Computed values

| compound | space group | method | rigidity modulus [GPa] | modulus of elasticity [GPa] |
|---|---|---|---|---|
| titanium silicide Ti3Si | P42/n | r2SCAN | 72 | 182 |
| thiospinel copper cobalt sulfide | - | r2SCAN | 49 | 129 |
| magnesium selenite (MgSeO3) | R-3 | r2SCAN | 36 | 93 |
| A15 V3Pt | Pm-3n | r2SCAN | 113 | 288 |
| AgGeInS4 | I-4 | r²SCAN+rVV10 | 17 | 45 |
| scandium aluminum silicide Sc3AlSi2 | Cmcm | r2SCAN | 65 | 158 |
| CdCu2S2Se2Sn | C2 | r²SCAN+rVV10 | 23 | 62 |
| magnesium zinc selenide Mg3ZnSe4 | I-42m | r2SCAN | 20 | 53 |
| dysprosium silver silicide DyAgSi | P-62m | r2SCAN | 60 | 149 |
| Sc2SnTe4 | R-3m | r²SCAN+rVV10 | 19 | 47 |
| tantalum boride Ta3B2 | P4/mbm | r²SCAN+rVV10 | 203 | 489 |
| scheelite-type BaMoO4 | I41/a | r2SCAN | 26 | 68 |
| CaSc4O6 | Cmcm | r2SCAN | 83 | 213 |
| intermetallic AcCu2Al5 | Immm | r2SCAN | 65 | 158 |
| intermetallic Hf2NbIn | Cmcm | r2SCAN | 51 | 134 |
| O3-NaO2Ti | - | r²SCAN+U | 72 | 179 |
| half-Heusler FeSbTa | F-43m | r2SCAN | 99 | 253 |
| intermetallic HoPt | Pnma | r2SCAN | 38 | 102 |
| hafnium zirconium nitride HfZr5N6 | C2/m | r2SCAN | 160 | 400 |
| Ag2GeS2Te | Imm2 | r2SCAN | 14 | 38 |
| rubidium copper selenide Rb3CuSe2 | R-3c | r²SCAN+rVV10 | 6 | 16 |
| silver zinc indium telluride AgZnInTe3 | C2221 | r²SCAN+rVV10 | 17 | 45 |
| CdMgSSe | P3m1 | r2SCAN | 17 | 47 |
| Cu2GeSTe2 | Cc | r²SCAN+rVV10 | 26 | 69 |
| C14 WBe2 | P63/mmc | r2SCAN | 185 | 437 |
| BaCr3O14P4 | P21/c | r²SCAN+U | 39 | 96 |
| AgZn2GaSe4 | Cm | r²SCAN+rVV10 | 21 | 57 |
| In3SbSe2 | I4/mmm | r²SCAN+rVV10 | 29 | 74 |
| HoCoSi2 | Cmcm | r2SCAN | 66 | 171 |
| cesium lanthanum selenide CsLaSe2 | R-3m | r2SCAN | 19 | 48 |
| lead zirconium oxide PbZrO4 | I41/a | r²SCAN+rVV10 | 45 | 125 |
| intermetallic SrCaZn2 | Pmc21 | r²SCAN+rVV10 | 13 | 34 |